Computed values

* indium zinc oxide (amorphous, 5 In per 1 Zn), In atom (with a share of the trapped electrons; neighbours O at 2.21, 2.26, 2.27 and 2.44 Å; nearest metal Zn at 2.73 Å; 2.05 Å from the defect) at an O vacancy (charge 0; the missing O was bonded to 2 In and 1 Zn; nearest metals Zn at 1.7 Å, In at 2.1 Å, In at 2.5 Å, Zn at 2.7 Å and In at 3.0 Å): HSE06 on r²SCAN geometries (remark: such values missed their lab check, which had only other elements; a learned potential made the glass; it may ionize in a larger cell) C_Q (e²qQ/h) of ¹¹⁵In 241 MHz, η_Q 0.78
* indium gallium oxide (amorphous, 2 In per 1 Ga), In atom (bonded to 5 O; to 6 O without the defect; 2.52 Å from the defect) at an O vacancy holding two H (charge +2; as one H on metal and a hydroxyl; the missing O was bonded to 4 In; nearest metals In at 2.1 Å, In at 2.2 Å, In at 2.5 Å, In at 2.6 Å and Ga at 3.6 Å): HSE06 on r²SCAN geometries (remark: such values missed their lab check, which had only other elements; a learned potential made the glass) C_Q (e²qQ/h) of ¹¹⁵In 368 MHz
* amorphous indium gallium zinc oxide with an atomic ratio of In:Ga:Zn = 2:3:1, In atom (bonded to 6 O; to 5 O without the defect; 2.74 Å from the defect) at interstitial H (charge -1; as a hydroxyl; nearest metals In at 2.6 Å, Ga at 2.6 Å, In at 2.7 Å, Ga at 2.8 Å and In at 2.8 Å): HSE06 on r²SCAN geometries (remark: such values missed their lab check, which had only other elements; a learned potential made the glass; metals trap two of the electrons, and in HSE06 such forms are almost never as stable as charge +1; includes a lasting rearrangement of the glass) C_Q (e²qQ/h) of ¹¹⁵In 226 MHz
* amorphous indium gallium zinc oxide with an atomic ratio of In:Ga:Zn = 3:2:1, In atom (bonded to 6 O; 3.15 Å from the defect) at interstitial H (charge -1; as H on metal; nearest metals In at 1.8 Å, In at 1.9 Å, Zn at 3.0 Å, In at 3.2 Å and Ga at 3.2 Å): LAK on r²SCAN geometries (remark: such values missed their lab check, which had only other elements; a learned potential made the glass; usually not the lowest form at this charge; includes a lasting rearrangement of the glass) C_Q (e²qQ/h) of ¹¹⁵In 145 MHz
* amorphous indium gallium zinc oxide with an atomic ratio of In:Ga:Zn = 1:1:4, In atom (bonded to 5 O; 3.97 Å from the defect) at an O vacancy holding one H (charge -1; as H on metal; the missing O was bonded to 1 Ga and 2 Zn; nearest metals Ga at 1.6 Å, Zn at 1.7 Å, Zn at 2.3 Å, Zn at 3.1 Å and Zn at 3.2 Å): DFT-r2SCAN (remark: such values missed their lab check, which had only other elements; a learned potential made the glass; metals trap two of the electrons, and in HSE06 such forms are almost never as stable as charge +1; the sign means little, as η is near 1) C_Q (e²qQ/h) of ¹¹⁵In -181 MHz, η_Q 0.93
* amorphous indium gallium zinc oxide with an atomic ratio of In:Ga:Zn = 3:1:1, In atom (bonded to 5 O; 3.24 Å from the defect) at an O vacancy (charge +2; the missing O was bonded to 1 In, 1 Ga and 1 Zn; nearest metals In at 2.1 Å, Ga at 2.1 Å, Zn at 2.4 Å, In at 3.2 Å and Ga at 3.3 Å): LAK on r²SCAN geometries (remark: such values missed their lab check, which had only other elements; a learned potential made the glass) C_Q (e²qQ/h) of ¹¹⁵In -143 MHz
* amorphous In2O3, In atom (bonded to 5 O at 2.04 to 2.19 Å), defect-free, quenched sample 7: LAK on r²SCAN geometries (remark: such values missed their lab check, which had only other elements; a learned potential made the glass) C_Q (e²qQ/h) of ¹¹⁵In 174 MHz
* amorphous indium gallium zinc oxide with an atomic ratio of In:Ga:Zn = 2:1:3, In atom (with a share of the trapped electrons; neighbours O at 2.17, 2.25, 2.26 and 2.42 Å; nearest metal Zn at 2.65 Å; 3.68 Å from the defect) at an O vacancy holding one H (charge -1; as H on metal; the missing O was bonded to 3 In and 1 Zn; nearest metals In at 2.0 Å, In at 2.1 Å, Zn at 2.4 Å, Zn at 3.2 Å and Zn at 3.2 Å): HSE06 on r²SCAN geometries (remark: such values missed their lab check, which had only other elements; a learned potential made the glass; it may ionize in a larger cell; metals trap two of the electrons, and in HSE06 such forms are almost never as stable as charge +1; includes a lasting rearrangement of the glass) C_Q (e²qQ/h) of ¹¹⁵In -295 MHz, η_Q 0.63